Simulation summary

Cs2NaLuI6 (Fm-3m) | r2SCAN+rVV10 | electron density of states mass 3.4 m_e | effective density of conduction states at 300 K 1.6e+20 per cm³ | distance to the next conduction band 0.00 eV | hole mass 1.3 m_e | hole density of states mass 5.1 m_e | effective density of valence states at 300 K 2.9e+20 per cm³